| formula | system | method | remark | lowest slope of migration energy vs. tensile biaxial strain in the (001) plane among hop orientations [meV/%] | dE_m/dε for in-plane biaxial strain, (001) plane (ε > 0 in tension, max. over orientations) [meV/%] | lowest (signed) strain coefficient of the migration energy among orientations, under uniaxial tension along [110] [meV/%] | maximum strain derivative of the migration barrier over orientations, uniaxial stress along [110] (tensile strain positive) [meV/%] |
|---|---|---|---|---|---|---|---|
| cubic Y2O3 | Ni_i migration, path: the lowest for long-range travel, charge +2 | HSE06 hybrid DFT | the supercell may bias an open shell's anisotropy; not checked against measurements | -56 | -11 | -64 | 51 |